Calculated properties

A Ti-for-Zr substitution in triclinic ZrHfO$_4$ [P$\bar{1}$, no. 2] was studied in the study of a defect in HSE06 (with r2SCAN's lattice and size correction), where its donor level below the CBM (HSE06) equals 4.67 eV, its HSE06 defect acceptor level above the VBM equals 3.62 eV and its distance of the deepest charge transition level from the closer band edge, calculated with HSE06 equals 1.81 eV.
Within a hydrogen-like model (on r2SCAN's band mass), interstitial H in Cu2HgSnTe4 [I-42m] (remark: a hydrogen-like estimate) is found to have a donor level below the CBM (HSE06) of 0.01 eV and a distance of the deepest charge transition level from the closer band edge, calculated with HSE06 of 0.01 eV.
The Fe interstitial in molybdenite (MoS$_2$) [P6$_3$/mmc, no. 194] was studied in the study of a defect in HSE06 (with r2SCAN+rVV10's lattice and size correction), where its donor level below the CBM (HSE06) equals 0.18 eV and its distance of the deepest charge transition level from the closer band edge, calculated with HSE06 equals 0.48 eV.
Within the study of a defect in HSE06 (with r2SCAN's lattice and size correction), a La-for-Ba substitution in tetragonal Ho$_2$Ba$_3$O$_6$ [I4/mmm, no. 139] (remark: 4f levels left out) is found to have a donor level below the CBM (HSE06) of 0.32 eV and a distance of the deepest charge transition level from the closer band edge, calculated with HSE06 of 0.32 eV.